According to Boltzmann equation in r2SCAN+U, Y2MnFeO6 (P21/c) (remark: without scattering by spins) has a κ_L,max/κ_L,min at room temperature from the r²SCAN+U phonon BTE of 1.49, a lowest directional κ_L at room temperature (r2SCAN+U, phonon BTE) of 3.56 W/m-K, an average lattice thermal conductivity at room temperature from the Boltzmann transport equation with r2SCAN+U of 4.35 W/m-K and an orientationally averaged lattice contribution to the thermal conductivity for a crystallite size of 50 nm at room temperature (DFT+U, r2SCAN functional) of 2.9 W/m-K.
According to r²SCAN, Ga₄In₂O₉ (C2/m, #12) has a crystallographic density D_x of 6.17 g/cc, an energy relative to competing phases of 9 meV/atom and an E_coh of 4.78 eV/atom.
According to r²SCAN, lanthanum tritelluride (Cmcm, #63) has an enthalpy of formation of -1.2 eV/atom.
According to phonons alone in PBEsol, at 300 K, Mo₃Nb (Fm-3m, #225) has an electronic mean free path ℓ at room temperature of 14.0 nm.
According to r²SCAN, a Mg₂SrN₂(10-12) slab (P-3m1, #164) has a surface energy per unit area of 1.1 J/m^2.
According to derived from AMSET without the carriers' screening of phonons (r2SCAN's bands fitted to HSE06's, with spin-orbit coupling), and from the phonons' Boltzmann equation (r2SCAN), Ga₂InN₃ (Cmc2₁, #36) has an n-type zT_max at 900 K with κ_lat extrapolated from 300 K of 0.0226.
According to r2SCAN+rVV10, Hg₂TeO₄ (C2/c, #15) has a magnetic moment per atom of 0.0 Bohr magnetons per atom.
At the r2SCAN+rVV10 level, the (10-11) surface of C40 TaSi2 (P6422) shows an electron work function of 4.7 eV. In experiments on TaSi2 (P6222), the work function is 4.71 eV (298 K).
At the GGA-PBEsol level, a Ga₂Co₃Ta(10-10) slab (P-3m1, #164) shows a surface energy per unit area of 2.2 J/m^2.
At the r²SCAN level, V₃IrO₉ (C2/c, #15) shows a G of 28 GPa and a modulus of elasticity of 70 GPa.
According to r²SCAN, MoZrSi (Pnma, #62) has an energy width of the hyperbolic regime of 0.00 eV, a metric chroma (C*) of 3, a CIE 1976 lightness (L*) of 78, a CIELAB a* of 0.00, a b* component in CIE L*a*b* color space of 3 and a smallest principal plasma frequency ħω_p of 2.66 eV.
At the HSE level, Zn₄OS₃ (P-43m, #215) shows a calculated VBM–CBM gap of 2.2 eV.
According to r2SCAN with independent particles and HSE06's gap, where absorption reaches 1 per μm, rubidium pentafluoroantimonate (Cmcm, #63) (gap: HSE06, wavelength: 589, thickness: 500) (remark: by direct transitions alone, 0.07 eV above the indirect gap) has an absorption onset (α = 1 μm⁻¹) of 6.11 eV.
According to r²SCAN, a RhNiSc₄(112) slab (I422, #97) has an electron work function of 3.4 eV.
According to r²SCAN, a Cu₂SrS₂(110) slab (I4₁/amd, #141) has a surface energy per unit area of 0.5 J/m^2.
At the r²SCAN level, MgAg₂SiTe₄ (I-42m, #121) shows an electronic part of the relative permittivity at the r²SCAN level of 7.99.
At the HSE level, Ca₅P₃F (P6₃/mcm, #193) shows a calculated VBM–CBM gap of 1.3 eV.
At the HSE level, In₂BaP₂ (P2₁/m, #11) shows a calculated smallest direct band-gap energy E_g,dir of 0.92 eV, a calculated energy gap including spin-orbit interaction of 0.92 eV, a crystallographic density D_x of 5.17 g/cc and an energy relative to competing phases of -18 meV/atom.
At the r²SCAN level, an AlCo₆Sc₁₂(100) slab (Im-3, #204) shows an electron work function of 3.1 eV.
According to spin-polarised G₀W₀@HSE06, VIn₃O₆ (R-3, #148) (start: HSE06) has an energy of the lowest unoccupied d state relative to the CBM (G0W0 on HSE06) of 1.39 eV.
According to r²SCAN, a CaCu5-type Cu₅Sr(11-21) slab (P6/mmm, #191) has an electron work function of 3.3 eV.
According to r²SCAN, Cu₇CaO₁₂ (Im-3, #204) has a magnetic moment per atom of 0.0 Bohr magnetons per atom.
According to Boltzmann equation in r2SCAN, SnOs (P2₁3, #198) has a lattice thermal conductivity anisotropy ratio κ_max/κ_min at room temperature (BTE, r2SCAN) of 1.00, a 300 K lattice thermal conductivity (LTC) in the lowest-κ direction from r2SCAN Boltzmann transport calculations of 3.41 W/m-K, a mean fractional phonon linewidth ⟨Γ/ω⟩ at room temperature from r²SCAN of 1.5 % and a r2SCAN BTE lattice thermal conductivity at room temperature, averaged over x, y and z of 3.41 W/m-K.
At the r²SCAN level, α-gallium oxide (R-3c, #167) shows a highest principal lattice thermal conductivity (LTC) at room temperature from an r2SCAN phonon BTE calculation of 16.86 W/m-K and a r2SCAN gain in phonon thermal conductivity at room temperature with all elements monoisotopic of 0.8 %.